Within r2SCAN+rVV10, HgS [Fddd] is found to have a mean Bader charge (Hg) of 0.56 e and a mean Bader charge (S) of -0.56 e.
Within r2SCAN, RbPaO3 [Pm-3m, cubic] is found to have a mean Bader charge (Rb) of 0.84 e, a mean Bader charge (Pa) of 2.96 e and a mean Bader charge (O) of -1.27 e.
Within r2SCAN+rVV10, K3InI4 [Cmmm, orthorhombic] is found to have a mean Bader charge (K) of 0.83 e, a mean Bader charge (In) of 0.64 e and a mean Bader charge (I) of -0.78 e.
Within r2SCAN, FeNi12Rh5 [Cmmm, orthorhombic] is found to have a mean Bader charge (Fe) of 0.63 e, a mean Bader charge (Ni) of 0.05 e and a mean Bader charge (Rh) of -0.25 e.
K6AuCl5 [C2/m, monoclinic] was studied in r2SCAN+rVV10, where its mean Bader charge (K) equals 0.84 e, its mean Bader charge (Au) equals -0.78 e and its mean Bader charge (Cl) equals -0.85 e.
Pd2CrSe2 [Ibam] was studied in r2SCAN, where its mean Bader charge (Pd) equals 0.03 e, its mean Bader charge (Cr) equals 0.94 e and its mean Bader charge (Se) equals -0.50 e.
Within r2SCAN, BaNi2Sb2 [P21/m, monoclinic] is found to have a mean Bader charge (Ba) of 1.23 e, a mean Bader charge (Ni) of -0.27 e and a mean Bader charge (Sb) of -0.34 e.
Within r2SCAN+rVV10, SnF2 [P-3m1, trigonal] is found to have a mean Bader charge (Sn) of 1.62 e and a mean Bader charge (F) of -0.81 e.